First-principles data

r2SCAN predicts that cubic gold (Fm-3m, #225) (in shear on (111) along [1-10], other stresses relaxed) has a shortest Au-Au distance (among the unstrained crystal's neighbours, at the highest stress) of 2.87 Å and a longest Au-Au distance (among the unstrained crystal's neighbours, at the highest stress) of 3.04 Å.